{"compound": "Cl-terminated Si(100)-(2×1) (one Cl per dimer atom)", "system": "etch step (*Si)2SiCl2 + HF(g) → (*Si)SiCl2F + *SiH (HF breaking the Si-Si back bond; once the site has reacted with 1 Cl2), 1.18 nm² surface cell", "method": "r2SCAN+rVV10", "remark": "includes the strain of a crowded layer", "Δμ_⊥ per cell (initial surface → TS, outward positive) [e Å]": 0.07, "Hirshfeld atomic charge q(F) of the reacting atom at the TS [e]": -0.07, "Hirshfeld atomic charge q(H) of the reacting atom at the TS [e]": 0.10, "change in the slab's outward dipole per simulation cell from the unreacted surface to the products before desorption [e Å]": 0.00}